DFT results

O interstitial in amorphous InGaZnO4, at a site where it rests at charge 0 as a peroxide ion, with O bonded to Ga at 1.94 Å, In at 2.21 Å, and O bonded to In at 2.10 Å, Zn at 2.17 Å, Fermi level at the conduction band minimum, against ½O2 by DD-PBE0 (remark: a learned potential made the glass; not checked against measurements, and a related check on crystals missed; one site in one model) -> formation energy (charge 0) 0.96 eV, formation energy (charge -2) -2.36 eV
TaH adsorbed on the Si-terminated TaSi2(10-12) surface by r2SCAN+rVV10//rev-vdW-DF2 (remark: the same calculation in rev-vdW-DF2 missed its lab check; the surface itself rearranges) -> formation energy (against Ta(s) and H2(g)) 0.21 eV
O_i defect in amorphous In-Ga-Zn oxide, cation ratio In:Ga:Zn = 1:1:4, at a site where it rests at charge 0 as a peroxide ion, with O bonded to Zn at 2.02 Å, Zn at 2.06 Å, In at 2.62 Å, and O bonded to Zn at 2.03 Å, Zn at 2.05 Å, Zn at 2.10 Å, Fermi level at the conduction band minimum, against ½O2 by DD-PBE0 (remark: a learned potential made the glass; not checked against measurements, and a related check on crystals missed; a single hole may be bound too weakly; one site in one model) -> formation energy (charge -1) -0.10 eV
N on O's site in amorphous In-Ga oxide (In:Ga = 1:2), at an O site originally bonded to Ga at 1.79 Å, Ga at 1.83 Å, Fermi level at the conduction band minimum, against ½N2 and ½O2 by HSE06 (remark: a learned potential made the glass; not checked against measurements, and a related check on crystals missed; a single hole may be bound too weakly; one site in one model) -> formation energy (charge 0) 4.60 eV
interstitial H near the a-HfO2/a-Al2O3 interface, host a-HfO2, depth from interface 2: 4.5 Å, bonded neighbors: 1 O at q = +1, 2 Hf at q = -1, Fermi level: VBM of a-HfO2, reservoir: H2 molecules by HSE06 (remark: one site in one model; the H stays a proton, with its electrons on the stack's own atoms; not checked against measurements) -> formation energy (charge 0) 1.81 eV
single adsorbed B atom on Si-terminated PtSi(011), cell axes ordered b < a < c by rev-vdW-DF2 (remark: this method missed its lab check) -> formation energy (against BH3(g) and H2(g)) 0.34 eV
O2 interstitial in amorphous Ga-Zn oxide with a cation ratio of Ga:Zn = 1:2, cavity-adjacent position occupied in the 0 charge state by spin-triplet O2, both O atoms uncoordinated by metal, εF at the CBM, chemical potential taken from O2 gas by HSE06 (relaxed in HSE06) (remark: a learned potential made the glass; not checked against measurements, and a related check on crystals missed; without dispersion; one site in one model) -> formation energy (charge 0) 0.19 eV, formation energy (charge -1) -0.44 eV
AlHCl/γ-TiAl(110) (Al-terminated) by RPBE//rev-vdW-DF2 (remark: the same calculation in rev-vdW-DF2 missed its lab check; some starts fell apart, so it may be short-lived) -> formation energy (against Al(s) and HCl(g)) -1.67 eV
SiBrI adsorbed on Sc/Si-terminated ScSi(010) (axes c < a < b) by rev-vdW-DF2 (remark: this method missed its lab check; some starts fell apart, so it may be short-lived) -> formation energy (against HBr(g), SiH4(g), HI(g) and H2(g)) -3.34 eV
SiF on Mo(110) with 10.7 preadsorbed O atoms per nm², slab area 1.12 × 10⁻¹⁴ cm² per cell by optB88-vdW//rev-vdW-DF2 (remark: the same calculation in rev-vdW-DF2 missed its lab check on clean surfaces; the layer has a lower arrangement that the search missed) -> formation energy (against HF(g), SiH4(g) and H2(g)) -1.95 eV, change in adsorption energy from the clean surface (positive if weaker) 0.66 eV
F on O's site in amorphous In-Ga-Zn oxide (In:Ga:Zn = 5:1:6), at an O site originally bonded to Zn at 1.91 Å, Zn at 1.93 Å, Zn at 1.94 Å, Zn at 1.98 Å, Fermi level at the conduction band minimum, against ½F2 and ½O2 by r2SCAN (remark: a learned potential made the glass; not checked against measurements; one site in one model) -> formation energy (charge +1) -1.25 eV
a vacancy of Ti in amorphous Ti35Al15N50, mean over sites by RPBE on r2SCAN geometries (remark: not checked against measurements; a learned potential made the glass; sites were chosen for an easy hop of the host's atom) -> formation energy (against bulk Ti) 2.64 eV
CH3CCHC(CH3)O adsorbed on Al/Co-terminated CoAl(110) by rev-vdW-DF2 (remark: this method missed its lab check) -> formation energy (against CH4(g), H2O(g) and H2(g)) 3.96 eV
W(110) with adsorbed CCCH2CH(O)CC by rev-vdW-DF2 (remark: this method missed its lab check) -> formation energy (against CH4(g), H2O(g) and H2(g)) 3.75 eV
CH on Ni/Si-terminated NiSi(111) with 10.4 preadsorbed Si atoms per nm², slab area 1.16 × 10⁻¹⁴ cm² per cell by r2SCAN+rVV10//rev-vdW-DF2 (remark: the same calculation in rev-vdW-DF2 missed its lab check on clean surfaces) -> formation energy (against CH4(g) and H2(g)) 0.30 eV, change in adsorption energy from the clean surface (positive if weaker) -0.64 eV
Rh(111) with adsorbed CHNH2 by rev-vdW-DF2 (remark: this method missed its lab check) -> formation energy (against CH4(g), NH3(g) and H2(g)) 0.53 eV
Mo(NH3)(CO)3 adsorbed on Mo/N-terminated β-Mo2N(001) by r2SCAN+rVV10//rev-vdW-DF2 (remark: the same calculation in rev-vdW-DF2 missed its lab check) -> formation energy (against Mo(s), CH4(g), H2O(g), NH3(g) and H2(g)) 2.83 eV
CH3CH(CH2)CH3 adsorbed on the Al-terminated Al3Ti(110) surface by rev-vdW-DF2 (remark: this method missed its lab check) -> formation energy (against CH4(g) and H2(g)) 2.27 eV
Al(C2H5)* on Al/Ni-terminated NiAl(110) by rev-vdW-DF2 (remark: this method missed its lab check) -> formation energy (against Al(s), CH4(g) and H2(g)) 0.43 eV
acac adsorbed on Ir(111), acac: acetylacetonate by RPBE//rev-vdW-DF2 (remark: the same calculation in rev-vdW-DF2 missed its lab check) -> formation energy (against CH4(g), H2O(g) and H2(g)) 6.63 eV
interstitial C near the interface of SiO2 on the polar faces of 4H-SiC, 0.5 Å into the 4H-SiC from interface 1, the Si face, (0001), of 4H-SiC against SiO2, bonded to 2 C + 1 Si at charge +2, bonded to 1 C + 3 Si at charge -2, Fermi level at the VBM of 4H-SiC, against graphite by r2SCAN (remark: one site in one model; a lower state of another sort isn't counted; not checked against measurements) -> formation energy (charge -1) 7.01 eV
Al(Me-amd) adsorbed on Ru(0001), Me-amd: N,N'-dimethylacetamidinate by optB88-vdW//rev-vdW-DF2 (remark: the same calculation in rev-vdW-DF2 missed its lab check) -> formation energy (against Al(s), CH4(g), NH3(g) and H2(g)) 1.36 eV
Ta(CH3O)3(NH) adsorbed on N-terminated ε-TaN(10-11) by rev-vdW-DF2 (remark: this method missed its lab check) -> formation energy (against Ta(s), CH4(g), H2O(g), NH3(g) and H2(g)) -3.49 eV
Cu(111) with adsorbed CH2N(CH2)CH2C(CH2)O by optB88-vdW//rev-vdW-DF2 (remark: the same calculation in rev-vdW-DF2 missed its lab check) -> formation energy (against CH4(g), H2O(g), NH3(g) and H2(g)) 6.56 eV